First-principles data

At the HSE06 on r²SCAN geometries level, an O atom (bonded to 2 Ga and 1 Zn at 1.84 to 2.01 Å) (the lower in coupling of 2 such) in amorphous indium gallium zinc oxide with an atomic ratio of In:Ga:Zn = 1:3:2 (non-defective cell, melt-quench realization 2) (remark: such values missed their lab check; a learned potential made the glass) shows an electric quadrupole coupling constant C_Q of the O-17 nucleus of 5.08 MHz.

According to LAK on r²SCAN geometries, an O atom (bonded to 2 In, 1 Ga and 1 Zn; 3.05 Å from the defect) at an O vacancy holding one H (charge -1; as H on metal; the missing O was bonded to 2 Ga and 1 Zn; nearest metals Ga at 1.4 Å, Ga at 1.4 Å, Zn at 1.9 Å, Ga at 3.8 Å and In at 3.8 Å) in low-density a-InGaZnO₄ (ρ = 5.24 g/cm³) (remark: such values missed their lab check; a learned potential made the glass; metals trap two of the electrons, and in HSE06 such forms are almost never as stable as charge +1) has an electric quadrupole coupling constant C_Q of the O-17 nucleus of -2.31 MHz.

According to LAK on r²SCAN geometries, an O atom (bonded to 1 In and 3 Zn; 2.77 Å from the defect) at interstitial H (charge +1; as a hydroxyl; nearest metals Zn at 2.4 Å, Zn at 2.6 Å, Zn at 2.6 Å, In at 2.7 Å and Zn at 2.8 Å) in indium zinc oxide (amorphous, 1 In per 2 Zn) (remark: such values missed their lab check; a learned potential made the glass) has an electric quadrupole coupling constant C_Q of the O-17 nucleus of 2.28 MHz.

According to r2SCAN, an O atom (bonded to 1 In, 1 Ga and 1 Zn at 1.86 to 2.11 Å) in amorphous In-Ga-Zn oxide (In:Ga:Zn = 2:1:2) (defect-free, quenched sample 4) (remark: such values missed their lab check; a learned potential made the glass) has an electric quadrupole coupling constant C_Q of the O-17 nucleus of 4.81 MHz and an asymmetry η_Q of the quadrupole coupling tensor of 0.71.

According to LAK on r²SCAN geometries, an O atom (bonded to 3 Ga; 2.70 Å from the defect) at an O vacancy (charge 0; the missing O was bonded to 3 Ga; nearest metals Ga at 1.1 Å, Ga at 1.7 Å, Ga at 2.6 Å, Ga at 3.1 Å and Ga at 3.5 Å) in Ga₂O₃ in the amorphous state (remark: such values missed their lab check; a learned potential made the glass) has an electric quadrupole coupling constant C_Q of the O-17 nucleus of 5.36 MHz.

According to HSE06 on r²SCAN geometries, an O atom (bonded to 1 In, 1 Ga and 1 Zn; 2.75 Å from the defect) at an O vacancy holding two H (charge +2; as one H on metal and a hydroxyl; the missing O was bonded to 1 In, 1 Ga and 2 Zn; nearest metals Ga at 1.9 Å, Zn at 2.0 Å, Zn at 2.2 Å, In at 3.1 Å and Ga at 3.5 Å) in amorphous In-Ga-Zn oxide (In:Ga:Zn = 1:3:6) (remark: such values missed their lab check; a learned potential made the glass) has an electric quadrupole coupling constant C_Q of the O-17 nucleus of 4.44 MHz.

According to LAK on r²SCAN geometries, an O atom (bonded to 4 In; 3.89 Å from the defect) at an O vacancy holding one H (charge +1; as H on metal; the missing O was bonded to 3 In and 1 Zn; nearest metals In at 2.0 Å, In at 2.2 Å, Zn at 2.2 Å, In at 2.7 Å and In at 3.5 Å) in amorphous indium gallium zinc oxide with an atomic ratio of In:Ga:Zn = 5:1:3 (remark: such values missed their lab check; a learned potential made the glass) has an electric quadrupole coupling constant C_Q of the O-17 nucleus of 0.92 MHz.

According to HSE06 on r²SCAN geometries, an O atom (bonded to 2 In and 1 Zn; 2.67 Å from the defect) at an O vacancy holding one H (charge +1; as H on metal; the missing O was bonded to 2 In and 2 Zn; nearest metals Zn at 2.0 Å, In at 2.2 Å, Zn at 2.2 Å, In at 2.3 Å and Ga at 3.7 Å) in amorphous In-Ga-Zn oxide (In:Ga:Zn = 5:1:6) (remark: such values missed their lab check; a learned potential made the glass) has an electric quadrupole coupling constant C_Q of the O-17 nucleus of 5.62 MHz.

At the r2SCAN level, an O atom (bonded to 2 In and 2 Zn; to 1 In and 3 Zn without the defect; 2.70 Å from the defect) at an O vacancy (charge +2; the missing O was bonded to 2 In, 1 Ga and 1 Zn; nearest metals In at 1.9 Å, Zn at 2.0 Å, Ga at 2.4 Å, In at 2.6 Å and Zn at 3.2 Å) in amorphous indium gallium zinc oxide with an atomic ratio of In:Ga:Zn = 1:1:4 (remark: such values missed their lab check; a learned potential made the glass; the sign means little, as η is near 1) shows an electric quadrupole coupling constant C_Q of the O-17 nucleus of -2.55 MHz and an asymmetry η_Q of the quadrupole coupling tensor of 0.95.

At the HSE06 on r²SCAN geometries level, an O atom (bonded to 2 In and 1 Zn; to 2 In and 2 Zn without the defect; 3.04 Å from the defect) at interstitial H (charge -1; as H on metal; nearest metals Zn at 1.7 Å, Ga at 1.8 Å, In at 2.6 Å, Ga at 3.2 Å and Zn at 3.2 Å) in amorphous indium gallium zinc oxide with an atomic ratio of In:Ga:Zn = 3:1:2 (remark: such values missed their lab check; a learned potential made the glass; usually not the lowest form at this charge) shows an electric quadrupole coupling constant C_Q of the O-17 nucleus of 3.79 MHz.

At the r2SCAN level, an O atom (bonded to 1 In and 3 Zn; 3.24 Å from the defect) at an O vacancy (charge 0; the missing O was bonded to 1 In and 3 Zn; nearest metals In at 1.7 Å, Zn at 1.7 Å, Zn at 1.7 Å, Zn at 2.6 Å and Zn at 3.3 Å) in amorphous In-Zn oxide (In:Zn = 1:1) (remark: such values missed their lab check; a learned potential made the glass) shows an electric quadrupole coupling constant C_Q of the O-17 nucleus of 1.61 MHz and an asymmetry η_Q of the quadrupole coupling tensor of 0.38.

According to r2SCAN, an O atom (bonded to 1 In, 1 Ga and 1 Zn at 1.83 to 2.13 Å) in amorphous indium gallium zinc oxide with an atomic ratio of In:Ga:Zn = 2:2:1 (non-defective cell, melt-quench realization 8) (remark: such values missed their lab check; a learned potential made the glass) has an electric quadrupole coupling constant C_Q of the O-17 nucleus of 5.99 MHz and an asymmetry η_Q of the quadrupole coupling tensor of 0.42.

According to r2SCAN, an O atom (bonded to 3 Ga; 3.75 Å from the defect) at interstitial H (charge +1; as a hydroxyl; nearest metals Ga at 2.3 Å, Ga at 2.4 Å, Zn at 2.4 Å, Ga at 2.7 Å and Ga at 2.8 Å) in gallium zinc oxide (amorphous, 5 Ga per 1 Zn) (remark: such values missed their lab check; a learned potential made the glass) has an electric quadrupole coupling constant C_Q of the O-17 nucleus of 5.70 MHz and an asymmetry η_Q of the quadrupole coupling tensor of 0.47.

At the r2SCAN level, an O atom (bonded to 2 Ga and 1 Zn; 2.92 Å from the defect) at an O vacancy (charge 0; the missing O was bonded to 3 Ga; nearest metals Ga at 1.6 Å, Ga at 1.8 Å, Ga at 2.4 Å, Zn at 2.7 Å and Ga at 3.5 Å) in amorphous indium gallium zinc oxide with an atomic ratio of In:Ga:Zn = 1:2:1 (remark: such values missed their lab check; a learned potential made the glass) shows an electric quadrupole coupling constant C_Q of the O-17 nucleus of 4.72 MHz and an asymmetry η_Q of the quadrupole coupling tensor of 0.63.

At the LAK on r²SCAN geometries level, an O atom (bonded to 4 In; 2.86 Å from the defect) at interstitial H (charge -1; as a hydroxyl; nearest metals In at 2.4 Å, In at 2.5 Å, In at 2.6 Å, In at 2.9 Å and In at 3.1 Å) in amorphous indium gallium zinc oxide with an atomic ratio of In:Ga:Zn = 10:1:1 (remark: such values missed their lab check; a learned potential made the glass; it may ionize in a larger cell; metals trap two of the electrons, and in HSE06 such forms are almost never as stable as charge +1) shows an electric quadrupole coupling constant C_Q of the O-17 nucleus of 1.90 MHz.

At the LAK on r²SCAN geometries level, an O atom (bonded to 3 In and 1 Ga at 1.94 to 2.33 Å) in amorphous indium gallium zinc oxide with an atomic ratio of In:Ga:Zn = 2:1:1 (non-defective cell, melt-quench realization 2) (remark: such values missed their lab check; a learned potential made the glass) shows an electric quadrupole coupling constant C_Q of the O-17 nucleus of -1.27 MHz.

At the r²SCAN with semicore states level, an O atom (bonded to 3 Zn at 1.90 to 1.94 Å) (the higher in coupling of 2 such) in gallium zinc oxide (amorphous, 1 Ga per 5 Zn) (non-defective cell, melt-quench realization 1) (remark: such values missed their lab check; a learned potential made the glass) shows an electric quadrupole coupling constant C_Q of the O-17 nucleus of 4.51 MHz.

According to HSE06 on r²SCAN geometries, an O atom (bonded to 2 In and 1 Zn; to 2 In and 2 Zn without the defect; 2.54 Å from the defect) at an O vacancy holding one H (charge +1; as H on metal; the missing O was bonded to 2 In and 2 Zn; nearest metals Zn at 1.8 Å, Zn at 2.3 Å, In at 2.5 Å, In at 2.6 Å and Zn at 2.8 Å) in indium zinc oxide (amorphous, 1 In per 3 Zn) (remark: such values missed their lab check; a learned potential made the glass) has an electric quadrupole coupling constant C_Q of the O-17 nucleus of 4.96 MHz.

At the LAK on r²SCAN geometries level, an O atom (bonded to 3 Ga; 2.86 Å from the defect) at an O vacancy holding one H (charge +1; as H on metal; the missing O was bonded to 3 Ga; nearest metals Ga at 1.7 Å, Ga at 2.0 Å, Ga at 2.7 Å, Zn at 3.2 Å and Zn at 3.2 Å) in gallium zinc oxide (amorphous, 1 Ga per 1 Zn) (remark: such values missed their lab check; a learned potential made the glass) shows an electric quadrupole coupling constant C_Q of the O-17 nucleus of 3.65 MHz.

According to HSE06 on r²SCAN geometries, an O atom (bonded to 3 In; to 4 In without the defect; 3.77 Å from the defect) at interstitial H (charge -1; as a hydroxyl; nearest metals In at 2.6 Å, In at 2.6 Å, In at 2.6 Å, In at 2.8 Å and In at 3.1 Å) in indium gallium oxide (amorphous, 3 In per 1 Ga) (remark: such values missed their lab check; a learned potential made the glass; it may ionize in a larger cell; metals trap two of the electrons, and in HSE06 such forms are almost never as stable as charge +1; includes a lasting rearrangement of the glass) has an electric quadrupole coupling constant C_Q of the O-17 nucleus of 5.55 MHz.

At the LAK on r²SCAN geometries level, an O atom (bonded to 4 In; 2.52 Å from the defect) at interstitial H (charge -1; as H on metal; nearest metals In at 2.0 Å, In at 2.0 Å, In at 2.7 Å, In at 3.1 Å and In at 3.2 Å) in indium zinc oxide (amorphous, 5 In per 1 Zn) (remark: such values missed their lab check; a learned potential made the glass; usually not the lowest form at this charge; includes a lasting rearrangement of the glass) shows an electric quadrupole coupling constant C_Q of the O-17 nucleus of -2.19 MHz.

According to LAK on r²SCAN geometries, an O atom (bonded to 2 In and 2 Zn at 2.01 to 2.32 Å) in amorphous In-Zn oxide (In:Zn = 2:1) (defect-free, quenched sample 1) (remark: such values missed their lab check; a learned potential made the glass) has an electric quadrupole coupling constant C_Q of the O-17 nucleus of 2.51 MHz.

At the HSE06 on r²SCAN geometries level, an O atom (bonded to 1 In and 3 Zn; 3.28 Å from the defect) at an O vacancy (charge 0; the missing O was bonded to 2 In and 2 Zn; nearest metals Zn at 1.7 Å, In at 2.0 Å, In at 2.1 Å, Zn at 2.4 Å and In at 3.2 Å) in amorphous indium gallium zinc oxide with an atomic ratio of In:Ga:Zn = 1:1:2 (remark: such values missed their lab check; a learned potential made the glass) shows an electric quadrupole coupling constant C_Q of the O-17 nucleus of 3.08 MHz.

According to r²SCAN with semicore states, an O atom (bonded to 2 Ga and 1 Zn at 1.81 to 2.00 Å) in amorphous Ga-Zn oxide (Ga:Zn = 2:1) (defect-free, quenched sample 1) (remark: such values missed their lab check; a learned potential made the glass) has an electric quadrupole coupling constant C_Q of the O-17 nucleus of 5.20 MHz.

At the r2SCAN level, an O atom (bonded to 2 In and 1 Ga at 1.82 to 2.16 Å) in amorphous In-Ga oxide (In:Ga = 1:1) (defect-free, quenched sample 2) (remark: such values missed their lab check; a learned potential made the glass) shows an electric quadrupole coupling constant C_Q of the O-17 nucleus of 5.12 MHz and an asymmetry η_Q of the quadrupole coupling tensor of 0.36.